PBEsol run on PtAu2 (P-3m1), neutral C interstitial, 27-atom cell finished: largest atomic shift in the host crystal = 0.127 Å
PBEsol run on SnGe6 (P-1), neutral Ge vacancy (site 4 of 6), 28-atom cell finished: largest atomic shift in the host crystal = 2.051 Å
r2SCAN run on Sn3GeO8 (Immm), neutral Li interstitial, 24-atom cell finished: largest atomic shift in the host crystal = 0.219 Å
r2SCAN run on RuCu2Al3 (P4/mmm), neutral carbon in an interstitial position (C_{i}), 24 atoms/cell finished: largest atomic shift in the host crystal = 0.385 Å
r2SCAN run on KIBr6 (P-1), neutral bromine vacancy (VBr) (next to 1 I), 24 atoms/cell finished: largest atomic shift in the host crystal = 0.383 Å
r2SCAN run on Ti3FeS6 (P-31c), neutral interstitial titanium (Ti_{i}), 40 atoms/cell (remark: doubtful) finished: largest atomic shift in the host crystal = 0.148 Å
r2SCAN run on CuPt-ordered InGaSb2, neutral lithium in an interstitial position (Li_{i}), 28 atoms/cell finished: largest atomic shift in the host crystal = 0.140 Å
r2SCAN run on Ba2S (P4/nmm), neutral nitrogen in an interstitial position (N_{i}), 24 atoms/cell finished: largest atomic shift in the host crystal = 0.491 Å
r2SCAN run on HfRuPdGa (I-4m2), neutral hydrogen in an interstitial position (H_{i}), 32 atoms/cell finished: largest atomic shift in the host crystal = 0.110 Å
r2SCAN run on La2ZnGa2 (C2/m), neutral interstitial gallium (Ga_{i}), 30 atoms/cell finished: largest atomic shift in the host crystal = 0.517 Å
r2SCAN run on Ir2Al3 (P-3m1), neutral Ir interstitial, 45-atom cell finished: largest atomic shift in the host crystal = 0.117 Å
PBEsol run on Cs2AuCuSe2 (C2/m), neutral oxygen in an interstitial position (O_{i}), 36 atoms/cell finished: largest atomic shift in the host crystal = 0.291 Å
r2SCAN run on Ti7CuAl6 (P2/m), neutral O interstitial, 28-atom cell finished: largest atomic shift in the host crystal = 0.249 Å
r2SCAN run on CuGa5O8 (F-43m), neutral H interstitial, 28-atom cell finished: largest atomic shift in the host crystal = 0.710 Å
r2SCAN run on Sr5Ge2Si (I4/mcm), neutral nitrogen in an interstitial position (N_{i}), 32 atoms/cell finished: largest atomic shift in the host crystal = 0.348 Å
r2SCAN run on RhCu4 (I4/m), neutral O interstitial, 30-atom cell finished: largest atomic shift in the host crystal = 0.255 Å
r2SCAN run on BaOsBiO6 (P312), neutral interstitial bismuth (Bi_{i}), 27 atoms/cell finished: largest atomic shift in the host crystal = 0.440 Å
r2SCAN run on Fe2Pt (Pnma), neutral boron in an interstitial position (B_{i}), 24 atoms/cell finished: largest atomic shift in the host crystal = 0.220 Å
r2SCAN run on CaAuBi2 (P4/nmm), neutral O interstitial, 32-atom cell finished: largest atomic shift in the host crystal = 0.397 Å
r2SCAN run on cubic Laves phase lanthanum dialuminide (Fd-3m), neutral nitrogen in an interstitial position (N_{i}), 24 atoms/cell finished: largest atomic shift in the host crystal = 0.181 Å
r2SCAN run on Fr2NaFeCl6 (Fm-3m), neutral chlorine vacancy (VCl), 30 atoms/cell finished: largest atomic shift in the host crystal = 0.303 Å
r2SCAN run on Fr3As (P63/mmc), neutral H interstitial, 24-atom cell finished: largest atomic shift in the host crystal = 0.236 Å
r2SCAN run on W2MoCrN4 (P-6m2), neutral carbon in an interstitial position (C_{i}), 32 atoms/cell finished: largest atomic shift in the host crystal = 0.782 Å
r2SCAN run on Zr4C3Si (P63/mmc), neutral C interstitial, 64-atom cell finished: largest atomic shift in the host crystal = 0.052 Å
r²SCAN+rVV10 run on W3MoS7Se (Pm), neutral interstitial selenium (Se_{i}), 24 atoms/cell (remark: doubtful: the cells may differ in a second way, such as a distortion that only some of them made, so their differences needn't come from the stated change) finished: largest atomic shift in the host crystal = 1.027 Å
r²SCAN+rVV10 run on r-boron nitride, neutral hydrogen in an interstitial position (H_{i}), 50 atoms/cell finished: largest atomic shift in the host crystal = 0.420 Å
PBEsol run on Ca6PtO8 (Fm-3m), neutral lithium in an interstitial position (Li_{i}), 30 atoms/cell finished: largest atomic shift in the host crystal = 0.626 Å
r2SCAN run on PtPdNi4 (F-43m), neutral nickel vacancy (VNi), 24 atoms/cell finished: largest atomic shift in the host crystal = 0.155 Å
r2SCAN run on Ta5TiC5Si (Cm), neutral H interstitial, 36-atom cell finished: largest atomic shift in the host crystal = 0.309 Å
r2SCAN run on ZnGaBi (F-43m), neutral hydrogen in an interstitial position (H_{i}), 24 atoms/cell finished: largest atomic shift in the host crystal = 0.720 Å
r2SCAN run on CuGa2Te4 (I-42m), neutral hydrogen in an interstitial position (H_{i}), 35 atoms/cell finished: largest atomic shift in the host crystal = 0.081 Å
r2SCAN run on HfTa5C5 (C2/m), neutral N interstitial, 33-atom cell finished: largest atomic shift in the host crystal = 0.054 Å